DFT results

With r2SCAN+rVV10, we obtain for a rearranged form of fluorinated rutile TiO2(110), with terminal F and bridging F, after replacing 1.7 O per nm² by 2 F each (1.15 nm² supercell) (remark: a rebuilt layer, which a real surface needn't reach; from a provisional projection; sensitive to the slab's thickness) a mean ICOHP of the intact back bonds to F, O before the modification (surface Ti bonded to 1 F of the added atoms) of -4.40 eV and a mean ICOHP of the intact back bonds to F, O after the modification (surface Ti bonded to 1 F of the added atoms) of -4.43 eV.
With r2SCAN+rVV10, we obtain for fluorinated bixbyite In2O3(111) with a bridging F density of 3.4 nm⁻², after 2-for-1 replacement of 1.1 O nm⁻² by F (1.78 nm² supercell) (remark: from a provisional projection) a mean ICOHP of the intact back bonds to F, O before the modification (surface In bonded to 1 F of the added atoms) of -3.50 eV and a mean ICOHP of the intact back bonds to F, O after the modification (surface In bonded to 1 F of the added atoms) of -3.54 eV.
Calculations on fluorinated monoclinic ZrO2(001), with 7.5 bridging F per nm², after adsorbing 7.5 HF per nm² (1.07 nm² cell) with r2SCAN+rVV10 (remark: a rebuilt layer, which a real surface needn't reach; from a provisional projection) yield a mean ICOHP of the intact back bonds to F, O before the modification (surface Zr bonded to 1 F of the added atoms) of -4.00 eV and a mean ICOHP of the intact back bonds to F, O after the modification (surface Zr bonded to 1 F of the added atoms) of -3.67 eV.
With r2SCAN+rVV10, we obtain for the fluorinated (010) face of β-phase Ga2O3 in a rearranged configuration with both terminal and bridging F atoms, after adsorbing 1.5 molecules of HF per square nanometer (1.37 nm² supercell) (remark: a rebuilt layer, which a real surface needn't reach; from a provisional projection) a mean ICOHP of the intact back bonds to F, O before the modification (surface Ga bonded to 1 F of the added atoms) of -4.77 eV and a mean ICOHP of the intact back bonds to F, O after the modification (surface Ga bonded to 1 F of the added atoms) of -3.85 eV.
Calculations on fluorinated monoclinic HfO2 (001) surface with 7.6 F in bridging sites per nm², after 1.9 HF per nm² adsorbed (1.05 nm² supercell) with r2SCAN+rVV10 (remark: from a provisional projection; the starting surface has a lower form) yield a mean ICOHP of the intact back bonds to F, O before the modification (surface Hf bonded to 1 F of the added atoms) of -5.07 eV and a mean ICOHP of the intact back bonds to F, O after the modification (surface Hf bonded to 1 F of the added atoms) of -4.19 eV.
With r2SCAN+rVV10, we obtain for surface-fluorinated rutile SnO2(110) with F in terminal (4.7 nm⁻²) and bridging (4.7 nm⁻²) sites, plus 2 F in place of each of 4.7 O atoms per nm² (1.29 nm² supercell) (remark: a rebuilt layer, which a real surface needn't reach; from a provisional projection; sensitive to the slab's thickness) a mean ICOHP of the intact back bonds to F, O before the modification (surface Sn bonded to 1 F of the added atoms) of -4.60 eV and a mean ICOHP of the intact back bonds to F, O after the modification (surface Sn bonded to 1 F of the added atoms) of -4.72 eV.
With r2SCAN+rVV10, we obtain for fluorinated wz-ZnO(0001) (5.6 μ-F/nm²) + 7.4 adsorbed HF/nm² (1.08 nm² supercell) (remark: a rebuilt layer, which a real surface needn't reach; from a provisional projection; the polar slab has an unscreened field) a mean ICOHP of the intact back bonds to F, O before the modification (surface Zn bonded to 1 F of the added atoms) of -1.75 eV and a mean ICOHP of the intact back bonds to F, O after the modification (surface Zn bonded to 1 F of the added atoms) of -1.84 eV.
Calculations on F-modified α-Al2O3(0001) with 15.3 nm⁻² bridge-bonded F, after 2:1 F-for-O substitution of 0.7 O nm⁻² (1.37 nm² supercell) with r2SCAN+rVV10 (remark: a rebuilt layer, which a real surface needn't reach; from a provisional projection) yield a mean ICOHP of the intact back bonds to F, O before the modification (surface Al bonded to 1 F of the added atoms) of -4.71 eV and a mean ICOHP of the intact back bonds to F, O after the modification (surface Al bonded to 1 F of the added atoms) of -5.05 eV.